## monoclinic BPS₂O₂ [C2]
RPBE results
remark: doubtful: it includes the strain energy of another functional's geometry
mixing enthalpy with respect to I4̄ BPO₄ and I4̄ BPS₄: 148.1 meV atom⁻¹